Computed values

Y₂SeS₂ (space group Immm), conduction electrons by HSE06 + SOC → thermoelectric power at 300 K and a carrier density of 1e+18 cm⁻³ -422 uV/K, thermoelectric power at 300 K and a carrier density of 1e+19 cm⁻³ -230 uV/K, thermoelectric power at 300 K and a carrier density of 1e+20 cm⁻³ -82 uV/K, thermoelectric power at 300 K and a carrier density of 1e+21 cm⁻³ -39 uV/K
Ca₃Al₂N₄ (calcium aluminum nitride) (space group Pnna), temperature: 300 K by DFT (r2SCAN) → phonon frequency below which 50% of the heat is carried 85 1/cm, phonon frequency below which 90% of the heat is carried 376 1/cm
ZrTeSeS (space group P21/m) by r²SCAN+rVV10 (remark: without LO-TO splitting) → ω_max(Γ) 322 1/cm
Cs3AuGe4 (space group Pmmn), holes by HSE06 + SOC → thermoelectric power at 300 K and a carrier density of 1e+18 cm⁻³ 603 uV/K, thermoelectric power at 300 K and a carrier density of 1e+19 cm⁻³ 406 uV/K, thermoelectric power at 300 K and a carrier density of 1e+20 cm⁻³ 213 uV/K, thermoelectric power at 300 K and a carrier density of 1e+21 cm⁻³ 65 uV/K
cubic pyrochlore scandium pyrogermanate, hole transport by HSE06 + SOC → peak thermoelectric power factor per relaxation time at 300 K 41 ×10¹⁰ W/(m K² s), peak thermoelectric power factor per relaxation time at 600 K 62 ×10¹⁰ W/(m K² s), peak thermoelectric power factor per relaxation time at 900 K 67 ×10¹⁰ W/(m K² s)
KY(TeO₃)₂ (space group Pnma) by hybrid DFT (HSE06) → high-frequency dielectric constant 3.20, refractive index n 1.79, birefringence 0.080, below-bandgap Fresnel reflectance 0.080, electronic polarisability 17.8 Å³ per formula unit
BaCuPS₄ (space group I4̄) by r²SCAN+rVV10 and r²SCAN → frequency of the strongest Raman-active phonon 407 1/cm, area percentage of the strongest Raman peak 49, Raman efficiency (strongest line) 3100 ×10⁻⁹ per cm per sr, total Raman efficiency S_tot 6200 ×10⁻⁹ per cm per sr, Tr(ε∞)/3 5.27
NbS₄ (niobium sulfide) (space group C2/c), temperature: 600 K by r²SCAN+rVV10 → median phonon mean free path for heat conduction 16 nm, median vg (heat carriers) 3.1 km/s, median lifetime of the phonons responsible for heat conduction 5.0 ps
CuCo4GaSe8 (space group F-43m), at 300 K by DFT (r2SCAN) → lattice component of thermal conductivity (κl) 11 W/(m K), isotopically pure κph 12 W/(m K), phonon thermal conductivity κph in grains of size 100 nm 5.5 W/(m K), thermal diffusivity α (lattice only) 5.5 mm²/s, volumetric heat capacity at constant volume 2.09 MJ/(m³ K), heat-capacity-weighted anharmonic phonon linewidth as a percentage of frequency 0.64
Mn₃B₇O₁₃F (space group R3c), temperature: 600 K by r²SCAN+U → phonon frequency below which 50% of the heat is carried 78 1/cm, phonon frequency below which 90% of the heat is carried 307 1/cm
copper(II) nitrate (space group Pmn2₁) by DFT (r2SCAN) → high-frequency edge of the phonon DOS 1546 1/cm, highest long-wavelength LO phonon frequency ωLO 1546 1/cm, phonon band center 558 1/cm, Debye temperature θD from the average phonon frequency 1070 K, largest phonon DOS gap 280 1/cm, zero-point vibrational energy (ZPVE) 103.7 meV per atom
Sr₃AcMn₂O₈ (strontium actinium manganese oxide) (space group Amm2) by r²SCAN+U → root-mean-square displacement of Sr along one axis at 298 K 0.077 angstrom, root-mean-square displacement of Mn along one axis at 298 K 0.061 angstrom, root-mean-square displacement of Ac along one axis at 298 K 0.068 angstrom, root-mean-square displacement of O along one axis at 298 K 0.088 angstrom
Cu₂CdGeTe₂S₂ (space group Fmm2) by r²SCAN + SOC (remark: The undoped crystal's own electrons and holes change the coefficient by 10 μV/K or more up to 10¹⁸ per cm³ at 300 K, up to 10¹⁹ at 600 K and up to 10²⁰ at 900 K, and the second set's often at heavier doping and lower temperature too. Those values, of which some even have their sign reversed, hang on the gap, and on giving electrons and holes the same relaxation time. r2SCAN usually makes a gap too narrow. HSE06 gives these bands a gap of 0.72 eV) → intrinsic σ/τ along the a axis at 300 K 0.033 ×10¹⁸ per Ω m s, intrinsic σ/τ along the a axis at 600 K 0.80 ×10¹⁸ per Ω m s, intrinsic σ/τ along the a axis at 900 K 3.2 ×10¹⁸ per Ω m s, undoped electrical conductivity over relaxation time along the b axis at 300 K 0.019 ×10¹⁸ per Ω m s, undoped electrical conductivity over relaxation time along the b axis at 600 K 0.46 ×10¹⁸ per Ω m s, undoped electrical conductivity over relaxation time along the b axis at 900 K 1.7 ×10¹⁸ per Ω m s
Ca3Cu2Zn2P4 (space group P-3m1), holes by r²SCAN + SOC (remark: The undoped crystal's own electrons and holes change the coefficient by 10 μV/K or more up to 10¹⁸ per cm³ at 300 K, up to 10¹⁹ at 600 K and up to 10²⁰ at 900 K, and the second set's often at heavier doping and lower temperature too. Those values hang on the gap, and on giving electrons and holes the same relaxation time. r2SCAN usually makes a gap too narrow. HSE06 gives these bands a gap of 0.64 eV) → thermoelectric power at 600 K and a carrier density of 1e+18 cm⁻³ 99 uV/K, thermoelectric power at 600 K and a carrier density of 1e+19 cm⁻³ 154 uV/K, thermoelectric power at 600 K and a carrier density of 1e+20 cm⁻³ 124 uV/K
rhodonite (manganese metasilicate) by r²SCAN+U → root-mean-square displacement of Mn along one axis at 298 K 0.091 angstrom, root-mean-square displacement of Si along one axis at 298 K 0.071 angstrom, root-mean-square displacement of O along one axis at 298 K 0.093 angstrom
La₃BiO₇ (lanthanum bismuth oxide) (space group Cmcm) by DFT (r2SCAN) → root-mean-square displacement of La along one axis at 298 K 0.072 angstrom, root-mean-square displacement of Bi along one axis at 298 K 0.058 angstrom, root-mean-square displacement of O along one axis at 298 K 0.094 angstrom
Ca₂MgBi₂ intermetallic (space group Cmc2₁), conduction electrons by HSE06 + SOC → thermoelectric power at 600 K and a carrier density of 1e+18 cm⁻³ -87 uV/K, thermoelectric power at 600 K and a carrier density of 1e+19 cm⁻³ -251 uV/K, thermoelectric power at 600 K and a carrier density of 1e+20 cm⁻³ -105 uV/K
barium thiosilicate (space group Pnma), temperature: 300 K by r²SCAN+rVV10 → intragranular κ_lat along the a axis (grain size 100 nm) 0.50 W/(m K), lattice thermal conductivity κL of an individual 100 nm crystallite along the b axis 0.57 W/(m K), c-axis lattice thermal conductivity of a single 100 nm grain 0.37 W/(m K)
Ba₆O₅F (space group C2/m) by DFT (r2SCAN) (remark: may be too low, without LO-TO splitting) → high-frequency edge of the phonon DOS 333 1/cm
quaternary Heusler TiFeCoAl, temperature: 600 K by DFT (r2SCAN) → percentage ratio of third-order to harmonic forces under classical thermal sampling 12, four-phonon scattering as a percentage of all scattering of heat-carrying phonons 13, wave-like tunneling share of κL in percent 0.00
Mg₃CoCl₈ (magnesium cobalt chloride) (space group R3̄m), temperature: 600 K by r²SCAN+U+rVV10 → percentage ratio of third-order to harmonic forces under classical thermal sampling 29, four-phonon scattering as a percentage of all scattering of heat-carrying phonons 12, wave-like tunneling share of κL in percent 16
double perovskite Sr₂NdSbO₆ by DFT (r2SCAN) → high-frequency dielectric constant 3.78, ionic part of the relative permittivity 13.5, refractive index n 1.94, birefringence 0.013, below-bandgap Fresnel reflectance 0.103, electronic polarisability 17.0 Å³ per formula unit
Mg₃CdO₄ (magnesium cadmium oxide) (space group Pmn2₁), temperature: 600 K by DFT (r2SCAN) → lattice component of thermal conductivity (κl) 9.7 W/(m K), isotopically pure κph 9.8 W/(m K), phonon thermal conductivity κph in grains of size 100 nm 5.8 W/(m K), thermal diffusivity α (lattice only) 3.2 mm²/s, volumetric heat capacity at constant volume 3.00 MJ/(m³ K), heat-capacity-weighted anharmonic phonon linewidth as a percentage of frequency 1.8
Ca5Cr3O12Cl (space group P63), at 300 K by r²SCAN+U → percentage ratio of third-order to harmonic forces under classical thermal sampling 18, four-phonon scattering as a percentage of all scattering of heat-carrying phonons 17, wave-like tunneling share of κL in percent 48